DFT results

With r2SCAN+rVV10, we obtain for a Pca2_1 Hf0.5Zr0.5O2 (011) slab in vacuum (8 cation layers) (bulk polarization along c, layer-by-layer Hf/Zr ordering, no adsorbates, face labels follow the as-cut polarization) (remark: not checked against measurements; the film left that phase as it relaxed, and what it became depends on the search) a mean nearest-neighbor cation–anion distance in cation layer 1 from the polarization's positive face of 2.110 Å, a mean nearest-neighbor cation–anion distance in cation layer 2 from the polarization's positive face of 2.136 Å, a mean nearest-neighbor cation–anion distance in cation layer 3 from the polarization's positive face of 2.116 Å, a mean nearest-neighbor cation–anion distance in cation layer 4 from the polarization's positive face of 2.124 Å, a mean nearest-neighbor cation–anion distance in cation layer 5 from the polarization's positive face of 2.124 Å and a mean nearest-neighbor cation–anion distance in cation layer 6 from the polarization's positive face of 2.116 Å.
With harmonic transition-state theory on optB88-vdW//rev-vdW-DF2, we obtain for the reaction SiH3OH* → SiH3* + OH* on Ru(0001) (remark: the same calculation in rev-vdW-DF2 missed its lab check on barriers; it probably has a faster way to split; only an estimate, as no saddle converged; a reactant or product has no intact minimum) a base-10 logarithm of the per-site reverse rate constant in s⁻¹ at 300 °C and unit coverages of 6.5.
Calculations on the reaction C2H2N3* + H* → triazole at a full inhibitor layer of 1,2,4-triazole (bound by triazole + OH* → C2H2N3* + H2O; 3.4 per nm²) on a-SiO2 with a surface OH coverage of 4.1 per nm² (surface cell area 1.45 nm²) with r2SCAN+rVV10 (remark: this method missed its lab check on layers' densities and losses; a lower path may exist; one patch of a glass that a learned potential made; the products lie above the transition state; the slab has a lower form) yield an Ea of 1.00 eV.
With r2SCAN on HSE06 geometries, we obtain for Al on Zn's site next to a vacancy of In in InGaZnO4 [P2/m] (Ga and Zn ordered in rows, charge -1, spin 1/2, on the In site with 6 O at a mean 2.19 Å, about Cs symmetry, nucleus: In with 6 O at 2.10 to 2.28 Å, 2.22 Å from the atom with the most spin, mean of 2 alike) a NQCC of ¹¹⁵In of 140 MHz and a local spin population from Voronoi analysis of -0.006 electrons.
Calculations on N on O's site in monoclinic HfO2 [P21/c] (on the 4e site with 3 Hf + 1 O neighbours at a mean 2.19 Å, with the pure elements as reservoirs) with HSE06 hybrid DFT (remark: not checked against measurements) yield an E_f(q = 0, EF = E_VBM) of 5.60 eV and an E_f(q = -1, EF = E_VBM) of 7.75 eV.
Calculations on the reaction cyclo[CH2CHCHCHCHCH]* → C6H6* + H* on Si-terminated tetragonal WSi2(112) with harmonic transition-state theory on optB88-vdW//rev-vdW-DF2 (remark: the same calculation in rev-vdW-DF2 missed its lab check on barriers) yield a log10(kf/s⁻¹) at 200 °C of 7.0, a log10(kf/s⁻¹) at 300 °C of 8.3, a log10(kf/s⁻¹) at 400 °C of 9.3 and a base-10 logarithm of the per-site reverse rate constant in s⁻¹ at 300 °C and unit coverages of 4.5.
Calculations on brookite TiO2 with 3 Te for Ti in 8 formula units (one quasi-random cell, stress-free) with r2SCAN+rVV10 (remark: this method missed its lab check; these methods wrongly put other TiO2 phases below rutile; the brookite cell's phonons weren't tested) yield an energy relative to rutile of -112.8 meV per formula unit.
Calculations on an In atom (bonded to 6 O at 2.07 to 2.28 Å) (the higher in coupling of 2 such) in amorphous In2O3 (undefected host, quenched structure no. 2) with LAK on r2SCAN geometries (remark: such values missed their lab check, which had only other elements; a learned potential made the glass) yield a QCC C_Q for In-115 of 174 MHz.
With PBEsol on r2SCAN geometries, we obtain for a silicon interstitial defect in TaC [#225] (remark: not checked against measurements) a heat of solution of Si from bulk silicon of 7.27 eV.
With r2SCAN meta-GGA, we obtain for interstitial bromine diffusion in Rh [#225] (highest TS for 3D diffusion, Br coordination: 6 Rh, off-lattice host Rh) a closest Br-Rh contact of 2.15 Å, an off-center displacement of Br from the vacancy at the nearest ideal Rh site of 1.25 Å and a jump length λ of the bromine atom of 1.64 Å.
With transition-state theory on r2SCAN+rVV10, we obtain for the reaction GeH4(g) → GeH3* + H* (dissociative adsorption) at two neighbouring rebonded atoms at a step's foot (bare Si and bare Si) on clean Si(001)-(2×1) surface with rebonded SB step edges (4.73 nm² supercell) (remark: this method missed its lab check on barriers; the steps were kept buckled, though a level form with spins is lower in some methods) a log10 r (r in s⁻¹ per free site), from the gas phase at 1 Torr and 600 °C of 4.3, a log10 r (r in s⁻¹ per free site), from the gas phase at 1 Torr and 800 °C of 4.1 and a log10 r (r in s⁻¹ per free site), from the gas phase at 1 Torr and 1000 °C of 3.9.
With r2SCAN meta-GGA, we obtain for a Zn atom (bonded to 4 O at 1.90 to 1.98 Å) in amorphous In-Ga-Zn-O (In:Ga:Zn = 1:3:2) (undefected host, quenched structure no. 1) (remark: such values missed their lab check; a learned potential made the glass) a zinc-67 quadrupolar coupling C_Q of -15.5 MHz and an electric-field-gradient (EFG) asymmetry η of 0.43.